Calculated properties

With HSE03, we obtain for an isolated sheet of MoWO₆ a computed E_gap of 0.84 eV.
With DFT (r2SCAN), we obtain for rock-salt AgF (Fm3̄m, no. 225) (+1% biaxial strain in the (110) plane, other dimensions held) (remark: doubtful) a D(E) averaged from about 0.2 eV below to about 0.2 eV above E_F of 0.086 states/eV per atom.
With DFT (PBEsol), we obtain for Ni₄GeSi (P6̄m2, no. 187) (at 7.5 GPa) a cell volume per atom of 10.7 Å³ per atom.
With DFT (r2SCAN), we obtain for Ni₅CoPdMn (Pmm2, no. 25) a D(E) averaged from about 0.2 eV below to about 0.2 eV above E_F of 0.818 states/eV per atom, a DOS spin polarization near E_F of -63.13 % and a maximum local spin moment of 3.540 μ_B.
Calculations on Ga₂Pt (Fm3̄m, no. 225) (on the lattice of PtSn2) with DFT (PBE) yield an elastic tensor component C44 of 6.89 GPa.
With DFT (PBEsol), we obtain for SrPbZr2O6 (I-42m) (remark: without LO-TO splitting) a highest optical phonon frequency at Γ of 789 cm-1.
Calculations on WMoO₄ (Pc, no. 7) with DFT (PBEsol) yield a D(E) averaged from about 0.4 eV below to about 0.4 eV above E_F of 0.374 states/eV per atom.
Calculations on a sheet of GeSb2Te4 (+1% uniaxial strain in its plane, at right angles to a shortest lattice vector, other dimensions held) with PET-OMAD-S (machine-learned potential) yield an E(ε) − E(0) of 0.394 meV per atom and a σ_2D (uniaxial, tensile positive) of 0.594 N/m.
Calculations on Mo₆C₅ (C2/m, no. 12) (-0.8% biaxial strain in the (001) plane) with DFT (PBE) yield a lattice constant a of 5.321 Å, a length of lattice vector b of 9.274 Å, a lattice parameter c of 5.343 Å, a mass per unit volume of 8.492 g/cm3, an avg. NN distance r_NN of 2.083 Å and a shortest C–neighbor distance in the first coordination shell of 2.005 Å.
Calculations on WTiLi₂F₁₂ (R3̄m, no. 166) (+1.5% biaxial strain in the (0001) plane) with PBE+D3(BJ) yield an E(ε) − E(0) of 0.548 meV per atom and a mean biaxial stress (tension positive) of 0.829 GPa.
Calculations on CuPt-ordered GaInSb₂ (R3m, no. 160) with DFT (PBE) yield a cell volume per atom of 33.3 Å³ per atom.
Calculations on a sheet of ZnSnO2 with DFT (PBEsol) (remark: doubtful) yield an E_vac − E_CBM of 2.04 eV.
Calculations on Zr3CN (R3c) (+1% biaxial strain in the (0001) plane) with PET-OMat-S (machine-learned potential) yield a cell volume per atom of 15.2 Å³ per atom.
Calculations on Fe4Co3Ni (Cmmm) with EAM (force field) yield a bulk modulus B of 172 GPa.
Calculations on AlY₃O₆ (Cm, no. 8) with revPBE yield a computed E_gap of 3.68 eV.
With rev-vdW-DF2, we obtain for ScB₂N₃ (R3̄c, no. 167) a formation energy per atom of -1.15 eV per atom.
With DFT (PBEsol), we obtain for Cu₃PS₄ (Pmn2₁, no. 31) a formation energy per atom of -0.33 eV per atom.
With PBE+D3(BJ), we obtain for Al₂SeS (P6̄m2, no. 187) (on the lattice of Ga2SeS) a lowest optical-branch frequency at the BZ center (negative for an imaginary mode) of 30.88 cm-1 and an orientationally averaged electronic relative permittivity ε_r,∞ of 6.519.
With PBE+D3(BJ), we obtain for SnHfS₄ (P3m1, no. 156) (-2% biaxial strain in the (0001) plane) a direction-averaged hole mass m_h (harmonic mean) of 0.387 m0, an E(ε) − E(0) of 9.731 meV per atom and a mean biaxial stress (tension positive) of -3.478 GPa.
Calculations on TaIrAl2 (I-4m2) with vdW-DF-C09 (remark: doubtful: it includes the strain energy of another functional's geometry) yield a formation energy per atom of -0.45 eV per atom.
Calculations on GaNaO₂ (P4/mmm, no. 123) with DFT (PBE) yield a formation energy per atom of -1.31 eV per atom.
Calculations on PbLu₃S₄ (Pm3̄m, no. 221) with DFT (r2SCAN) yield a bulk modulus B of 90 GPa.
Calculations on VCo₂AsO₇ (Cm, no. 8) with PBE+U yield a cell volume per atom of 12.4 Å³ per atom.
Calculations on HfZr3S8 (P-4m2) with DFT (LDA) yield a formation energy per atom of -1.51 eV per atom.
With DFT (PBEsol), we obtain for WCaBa₂O₆ (I4/m, no. 87) an electron effective mass m* of 0.81 m0.
Calculations on α-Si₃N₄ (+1% biaxial strain in the (11-20) plane, other dimensions held) with GFN1-xTB (tight binding) yield an electron effective mass m* of 0.91 m0. Measurements on Si3N4 (amorphous) find an electron mass of 0.5 m_e (film, approximate value).
With rev-vdW-DF2, we obtain for MoWSe₄ (P6̄m2, no. 187) a cell volume per atom of 20.6 Å³ per atom.
Calculations on Mg3Cd4HgSe8 (Pm) with revPBE yield a computed E_gap of 1.08 eV.
Calculations on PtCoLiO₄ (Imma, no. 74) with PBE+U yield a cell volume per atom of 10.6 Å³ per atom.
Calculations on Ca4Cu2PbBi (R-3m) (on the lattice of Ca4Ag2PbBi) with DFT (LDA) (remark: doubtful) yield a D(E) averaged from about 0.2 eV below to about 0.2 eV above E_F of 0.311 states/eV per atom.
Calculations on Sn₄VS₉Se (P3m1, no. 156) with DFT (LDA) yield a cell volume per atom of 20.8 Å³ per atom.
Calculations on Ti3SnO8 (Immm) with hybrid DFT (HSE06) yield a computed E_g (direct) of 3.309 eV.